DFT results

## gas-phase protolysis Ru(dmpd)2 + HI → Ru(dmpd)I + Hdmpd, Hdmpd: 2,4-dimethyl-1,3-pentadiene, dmpd: 2,4-dimethylpentadienyl
transition-state theory with Eckart tunneling on PBE0-D3(BJ)//ωB97X-D3(BJ) results
remark: the same calculation in ωB97M-V missed its lab check on rates
log10 rate constant (cm3 molecule-1 s-1, 100 °C, high-P limit): -14.2
log10 rate constant (cm3 molecule-1 s-1, 200 °C, high-P limit): -14.1
log10 rate constant (cm3 molecule-1 s-1, 300 °C, high-P limit): -14.1
log10 rate constant (cm3 molecule-1 s-1, 400 °C, high-P limit): -14.0

## gas-phase ligand-exchange reaction SiH2I2 + AlI3 → SiHI3 + AlHI2
ωB97X-D3(BJ) results
Al-H distance (new bond, second product): 1.57 Å
Mayer bond index for the Al-H bond formed in the second product: 0.96
charge on the aluminum centre in the second product by Hirshfeld partitioning: 0.41 e